First-principles data

With r2SCAN with semicore states, we obtain for the 102 O atoms in amorphous In-Ga-Zn oxide (In:Ga:Zn = 2:3:1) (defect-free, quenched sample 2) (remark: such values missed their lab check; a learned potential made the glass) a ¹⁷O C_Q magnitude averaged over all sites of 4.17 MHz, a mean absolute value of C_Q (e²qQ/h) for ¹⁷O at the 64 sites bound to 3 metal centres of 5.04 MHz and a mean absolute value of C_Q (e²qQ/h) for ¹⁷O at the 37 sites bound to 4 metal centres of 2.63 MHz.
With HSE06 on r2SCAN geometries, we obtain for the 96 O atoms in amorphous InGaZnO4 of low density (5.24 g/cm³) (defect-free, quenched sample 8) (remark: such values missed their lab check; a learned potential made the glass) a ¹⁷O C_Q magnitude averaged over all sites of 4.27 MHz, a mean absolute value of C_Q (e²qQ/h) for ¹⁷O at the 68 sites bound to 3 metal centres of 5.06 MHz and a mean absolute value of C_Q (e²qQ/h) for ¹⁷O at the 28 sites bound to 4 metal centres of 2.36 MHz.
With r²SCAN, we obtain for the 84 O atoms in non-crystalline In–Ga–Zn oxide with [In]:[Ga]:[Zn] = 1:1:4 (no defects, quench #1) (remark: such values missed their lab check; a learned potential made the glass) a ¹⁷O C_Q magnitude averaged over all sites of 3.11 MHz, a mean absolute value of C_Q (e²qQ/h) for ¹⁷O at the 26 sites bound to 3 metal centres of 4.52 MHz and a mean absolute value of C_Q (e²qQ/h) for ¹⁷O at the 58 sites bound to 4 metal centres of 2.47 MHz.
Calculations on amorphous In-Zn-O with In:Zn = 1:1 (defect-free) with HSE06 on r2SCAN geometries (remark: such values missed their lab check; a learned potential made the glass) yield a per-sample mean magnitude of the ¹⁷O nuclear quadrupole coupling constant C_Q, averaged across 4 quenched samples of 2.71 MHz, a site-averaged absolute NQCC (C_Q) of O-17, minimum among 4 quenched structures of 2.63 MHz, a site-averaged absolute NQCC (C_Q) of O-17, maximum among 4 quenched structures of 2.81 MHz, a scatter (1σ) of the mean size of the quadrupole coupling C_Q of ¹⁷O (over 4 quenched samples) of 0.07 MHz, a mean size of the quadrupole coupling C_Q of ⁶⁷Zn (mean over 4 quenched samples) of 21.3 MHz and a mean size of the quadrupole coupling C_Q of ⁶⁷Zn (lowest of 4 quenched samples) of 19.4 MHz.
With r²SCAN, we obtain for the 96 O atoms in non-crystalline In–Ga–Zn oxide with [In]:[Ga]:[Zn] = 4:2:3 (no defects, quench #4) (remark: such values missed their lab check; a learned potential made the glass) a ¹⁷O C_Q magnitude averaged over all sites of 3.32 MHz, a mean absolute value of C_Q (e²qQ/h) for ¹⁷O at the 35 sites bound to 3 metal centres of 4.67 MHz and a mean absolute value of C_Q (e²qQ/h) for ¹⁷O at the 59 sites bound to 4 metal centres of 2.47 MHz.
With r2SCAN with semicore states, we obtain for the 96 O atoms in non-crystalline In–Ga–Zn oxide with [In]:[Ga]:[Zn] = 3:1:2 (no defects, quench #5) (remark: such values missed their lab check; a learned potential made the glass) a ¹⁷O C_Q magnitude averaged over all sites of 3.48 MHz, a mean absolute value of C_Q (e²qQ/h) for ¹⁷O at the 45 sites bound to 3 metal centres of 4.70 MHz and a mean absolute value of C_Q (e²qQ/h) for ¹⁷O at the 51 sites bound to 4 metal centres of 2.40 MHz.
Calculations on the 99 O atoms in non-crystalline In–Ga–Zn oxide with [In]:[Ga]:[Zn] = 2:1:1 (no defects, quench #7) with r²SCAN (remark: such values missed their lab check; a learned potential made the glass) yield a ¹⁷O C_Q magnitude averaged over all sites of 3.77 MHz, a mean absolute value of C_Q (e²qQ/h) for ¹⁷O at the 54 sites bound to 3 metal centres of 4.74 MHz and a mean absolute value of C_Q (e²qQ/h) for ¹⁷O at the 45 sites bound to 4 metal centres of 2.62 MHz.
With r2SCAN with semicore states, we obtain for the 108 O atoms in amorphous Ga2O3 (no defects, quench #2) (remark: such values missed their lab check; a learned potential made the glass) a ¹⁷O C_Q magnitude averaged over all sites of 5.00 MHz, a mean absolute value of C_Q (e²qQ/h) for ¹⁷O at the 3 sites bound to 2 metal centres of 5.42 MHz, a mean absolute value of C_Q (e²qQ/h) for ¹⁷O at the 93 sites bound to 3 metal centres of 5.31 MHz and a mean absolute value of C_Q (e²qQ/h) for ¹⁷O at the 12 sites bound to 4 metal centres of 2.53 MHz.
With HSE06 on r2SCAN geometries, we obtain for the 90 O atoms in non-crystalline In–Ga–Zn oxide with [In]:[Ga]:[Zn] = 1:1:2 (no defects, quench #5) (remark: such values missed their lab check; a learned potential made the glass) a ¹⁷O C_Q magnitude averaged over all sites of 3.82 MHz, a mean absolute value of C_Q (e²qQ/h) for ¹⁷O at the 42 sites bound to 3 metal centres of 5.07 MHz and a mean absolute value of C_Q (e²qQ/h) for ¹⁷O at the 48 sites bound to 4 metal centres of 2.73 MHz.
Calculations on the 108 O atoms in amorphous In2O3 (no defects, quench #4) with r²SCAN (remark: such values missed their lab check; a learned potential made the glass) yield a ¹⁷O C_Q magnitude averaged over all sites of 2.94 MHz, a mean absolute value of C_Q (e²qQ/h) for ¹⁷O at the 32 sites bound to 3 metal centres of 4.49 MHz and a mean absolute value of C_Q (e²qQ/h) for ¹⁷O at the 75 sites bound to 4 metal centres of 2.28 MHz.
Calculations on the 108 O atoms in amorphous In-Ga-O with In:Ga = 1:2 (no defects, quench #2) with HSE06 on r2SCAN geometries (remark: such values missed their lab check; a learned potential made the glass) yield a ¹⁷O C_Q magnitude averaged over all sites of 4.65 MHz, a mean absolute value of C_Q (e²qQ/h) for ¹⁷O at the 82 sites bound to 3 metal centres of 5.28 MHz and a mean absolute value of C_Q (e²qQ/h) for ¹⁷O at the 24 sites bound to 4 metal centres of 2.42 MHz.
With HSE06 on r2SCAN geometries, we obtain for the 84 O atoms in non-crystalline In–Ga–Zn oxide with [In]:[Ga]:[Zn] = 1:3:6 (no defects, quench #2) (remark: such values missed their lab check; a learned potential made the glass) a ¹⁷O C_Q magnitude averaged over all sites of 3.38 MHz, a mean absolute value of C_Q (e²qQ/h) for ¹⁷O at the 31 sites bound to 3 metal centres of 4.72 MHz and a mean absolute value of C_Q (e²qQ/h) for ¹⁷O at the 52 sites bound to 4 metal centres of 2.59 MHz.
Calculations on the 96 O atoms in non-crystalline In–Ga–Zn oxide with [In]:[Ga]:[Zn] = 1:3:2 (no defects, quench #1) with HSE06 on r2SCAN geometries (remark: such values missed their lab check; a learned potential made the glass) yield a ¹⁷O C_Q magnitude averaged over all sites of 4.41 MHz, a mean absolute value of C_Q (e²qQ/h) for ¹⁷O at the 68 sites bound to 3 metal centres of 5.07 MHz and a mean absolute value of C_Q (e²qQ/h) for ¹⁷O at the 28 sites bound to 4 metal centres of 2.82 MHz.
Calculations on the 78 O atoms in amorphous In-Zn-O with In:Zn = 1:5 (no defects, quench #2) with r2SCAN with semicore states (remark: such values missed their lab check; a learned potential made the glass) yield a ¹⁷O C_Q magnitude averaged over all sites of 2.31 MHz, a mean absolute value of C_Q (e²qQ/h) for ¹⁷O at the 73 sites bound to 4 metal centres of 2.30 MHz and a mean absolute value of C_Q (e²qQ/h) for ¹⁷O at the 4 sites bound to 5 metal centres of 1.97 MHz.
Calculations on the 96 O atoms in amorphous In-Ga-Zn oxide (In:Ga:Zn = 5:1:3) (defect-free, quenched sample 1) with r2SCAN with semicore states (remark: such values missed their lab check; a learned potential made the glass) yield a ¹⁷O C_Q magnitude averaged over all sites of 2.79 MHz, a mean absolute value of C_Q (e²qQ/h) for ¹⁷O at the 23 sites bound to 3 metal centres of 4.15 MHz and a mean absolute value of C_Q (e²qQ/h) for ¹⁷O at the 73 sites bound to 4 metal centres of 2.37 MHz.
With LAK on r2SCAN geometries, we obtain for non-crystalline In–Ga–Zn oxide with [In]:[Ga]:[Zn] = 1:2:1 (defect-free) (remark: such values missed their lab check; a learned potential made the glass) a per-sample mean magnitude of the ¹⁷O nuclear quadrupole coupling constant C_Q, averaged across 4 quenched samples of 3.88 MHz, a site-averaged absolute NQCC (C_Q) of O-17, minimum among 4 quenched structures of 3.74 MHz, a site-averaged absolute NQCC (C_Q) of O-17, maximum among 4 quenched structures of 4.07 MHz, a scatter (1σ) of the mean size of the quadrupole coupling C_Q of ¹⁷O (over 4 quenched samples) of 0.15 MHz, a mean size of the quadrupole coupling C_Q of ⁶⁷Zn (mean over 4 quenched samples) of 23.7 MHz and a mean size of the quadrupole coupling C_Q of ⁶⁷Zn (lowest of 4 quenched samples) of 22.0 MHz.
With LAK on r2SCAN geometries, we obtain for the 108 O atoms in amorphous In-Ga-O with In:Ga = 1:1 (no defects, quench #1) (remark: such values missed their lab check; a learned potential made the glass) a ¹⁷O C_Q magnitude averaged over all sites of 3.86 MHz, a mean absolute value of C_Q (e²qQ/h) for ¹⁷O at the 68 sites bound to 3 metal centres of 4.66 MHz and a mean absolute value of C_Q (e²qQ/h) for ¹⁷O at the 40 sites bound to 4 metal centres of 2.49 MHz.
With r2SCAN with semicore states, we obtain for the 105 O atoms in non-crystalline In–Ga–Zn oxide with [In]:[Ga]:[Zn] = 10:1:1 (no defects, quench #4) (remark: such values missed their lab check; a learned potential made the glass) a ¹⁷O C_Q magnitude averaged over all sites of 3.15 MHz, a mean absolute value of C_Q (e²qQ/h) for ¹⁷O at the 40 sites bound to 3 metal centres of 4.70 MHz and a mean absolute value of C_Q (e²qQ/h) for ¹⁷O at the 65 sites bound to 4 metal centres of 2.19 MHz.
With r2SCAN with semicore states, we obtain for amorphous In-Zn oxide (In:Zn = 1:3) (defect-free) (remark: such values missed their lab check; a learned potential made the glass) a per-sample mean magnitude of the ¹⁷O nuclear quadrupole coupling constant C_Q, averaged across 4 quenched samples of 2.40 MHz, a site-averaged absolute NQCC (C_Q) of O-17, minimum among 4 quenched structures of 2.32 MHz, a site-averaged absolute NQCC (C_Q) of O-17, maximum among 4 quenched structures of 2.57 MHz, a scatter (1σ) of the mean size of the quadrupole coupling C_Q of ¹⁷O (over 4 quenched samples) of 0.12 MHz, a mean size of the quadrupole coupling C_Q of ⁶⁷Zn (mean over 4 quenched samples) of 21.3 MHz and a mean size of the quadrupole coupling C_Q of ⁶⁷Zn (lowest of 4 quenched samples) of 20.4 MHz.
With r2SCAN with semicore states, we obtain for the 98 O atoms in non-crystalline In–Ga–Zn oxide with [In]:[Ga]:[Zn] = 2:2:1 (no defects, quench #7) (remark: such values missed their lab check; a learned potential made the glass) a ¹⁷O C_Q magnitude averaged over all sites of 3.82 MHz, a mean absolute value of C_Q (e²qQ/h) for ¹⁷O at the 55 sites bound to 3 metal centres of 4.77 MHz and a mean absolute value of C_Q (e²qQ/h) for ¹⁷O at the 43 sites bound to 4 metal centres of 2.59 MHz.
With HSE06 on r2SCAN geometries, we obtain for the 108 O atoms in amorphous In-Ga-O with In:Ga = 2:1 (no defects, quench #2) (remark: such values missed their lab check; a learned potential made the glass) a ¹⁷O C_Q magnitude averaged over all sites of 3.53 MHz, a mean absolute value of C_Q (e²qQ/h) for ¹⁷O at the 45 sites bound to 3 metal centres of 4.86 MHz and a mean absolute value of C_Q (e²qQ/h) for ¹⁷O at the 61 sites bound to 4 metal centres of 2.62 MHz.
With r²SCAN, we obtain for the 96 O atoms in amorphous Ga-Zn-O with Ga:Zn = 2:1 (no defects, quench #2) (remark: such values missed their lab check; a learned potential made the glass) a ¹⁷O C_Q magnitude averaged over all sites of 4.76 MHz, a mean absolute value of C_Q (e²qQ/h) for ¹⁷O at the 76 sites bound to 3 metal centres of 5.09 MHz and a mean absolute value of C_Q (e²qQ/h) for ¹⁷O at the 18 sites bound to 4 metal centres of 3.34 MHz.
With LAK on r2SCAN geometries, we obtain for amorphous In-Ga oxide (In:Ga = 3:1) (defect-free) (remark: such values missed their lab check; a learned potential made the glass) a per-sample mean magnitude of the ¹⁷O nuclear quadrupole coupling constant C_Q, averaged across 4 quenched samples of 3.32 MHz, a site-averaged absolute NQCC (C_Q) of O-17, minimum among 4 quenched structures of 3.18 MHz, a site-averaged absolute NQCC (C_Q) of O-17, maximum among 4 quenched structures of 3.43 MHz, a scatter (1σ) of the mean size of the quadrupole coupling C_Q of ¹⁷O (over 4 quenched samples) of 0.12 MHz, a mean size of the quadrupole coupling C_Q of ⁷¹Ga (mean over 4 quenched samples) of 16.4 MHz and a mean size of the quadrupole coupling C_Q of ⁷¹Ga (lowest of 4 quenched samples) of 15.3 MHz.
With r2SCAN with semicore states, we obtain for the 91 O atoms in amorphous In-Ga-Zn oxide (In:Ga:Zn = 2:1:2) (defect-free, quenched sample 1) (remark: such values missed their lab check; a learned potential made the glass) a ¹⁷O C_Q magnitude averaged over all sites of 3.15 MHz, a mean absolute value of C_Q (e²qQ/h) for ¹⁷O at the 37 sites bound to 3 metal centres of 4.41 MHz and a mean absolute value of C_Q (e²qQ/h) for ¹⁷O at the 54 sites bound to 4 metal centres of 2.29 MHz.